Simulation summary

cubic gallium phosphide, As substituting for Ga, charge -1, spin 1/2, about C3v symmetry, nucleus: P with 4 Ga at 2.36 to 2.37 Å, 3.68 Å from the atom with the most spin, mean of 3 alike by HSE06 (remark: the isotropic part lacks core polarization) => isotropic ³¹P hyperfine coupling a 24.7 MHz, axial ³¹P hyperfine coupling b (A∥ = a + 2b) 1.61 MHz
zinc-blende InP (F-43m), O on P's site next to interstitial H, charge +1, spin 1/2, about C3v symmetry, nucleus: P with 4 In at 2.55 to 2.56 Å, 8.11 Å from the atom with the most spin, mean of 3 alike by DD-PBE0 on HSE06 geometries (remark: this charge is never the stable one; the isotropic part lacks core polarization) => isotropic ³¹P hyperfine coupling a 28.7 MHz, axial ³¹P hyperfine coupling b (A∥ = a + 2b) 4.78 MHz
HfSiO4 (I41/amd), P on Si's site next to Ti on Hf's site, charge -1, spin 1, about Cs symmetry, nucleus: P with 4 O at 1.51 to 1.56 Å, part of the defect, 3.17 Å from the atom with the most spin by DD-PBE0 on HSE06 geometries (remark: the isotropic part lacks core polarization) => isotropic ³¹P hyperfine coupling a 2.31 MHz, axial ³¹P hyperfine coupling b (A∥ = a + 2b) 0.94 MHz